Simulation summary

| formula | symmetry | case | functional | remark | result |
|---|---|---|---|---|---|
| BaSrTi2O6 | P4/mmm | -1.6% uniaxial strain along [110] | DFT-PBEsol | - | electron band mass 0.55 m_e |
| B2 PdZn | Pm-3m | - | DFT (LDA) | without LO-TO splitting | highest Γ-point phonon frequency 207 cm^-1 |
| L10 FeNi | - | -2% biaxial strain parallel to (001) | DFT-PBEsol | - | calculated bandgap 0.00 eV |
| InGaSTe | Pmn21 | +1.5% uniaxial strain along [100] | HSE06@PBE | - | calculated lowest direct bandgap 1.410 eV |